Calculated properties

zinc-blende SiGe [F-43m], Co on Si's site, an ordered alloy, net spin 2 μB at charge -1 and 3 μB at charge -2 by HSE06 (remark: such energies were too low in their lab check) -> vertical optical emission energy, conduction band to defect, charge -1 before capture 0.41 eV, vertical optical transition energy for electron ionization at q = -2 0.58 eV, vertical emission energy for radiative hole capture at charge state -2 0.51 eV, vertical optical transition energy for hole ionization at q = -1 0.68 eV
Ba:ZrO2 in the antipolar Pbca phase, 6.25 cation% Ba, with compensating V_O on 3.12% of O sites, zero external stress, random alloy modelled by one Zr30Ba2O62 SQS by PBEsol (remark: not checked against measurements) -> E − E_Pca2_1 -18.7 meV per formula unit